Simulation summary

According to HISS, interstitial O near the interface of SiO2 on the polar faces of 4H-SiC (0.3 Å into the 4H-SiC from interface 1, the Si face, (0001), of 4H-SiC against SiO2, bonded to 1 C + 1 Si at charge 0, bonded to 4 Si at charge -2) (remark: one site in one model; shallow levels aren't counted) has a stable charge state across the 4H-SiC band gap of 0.00 e.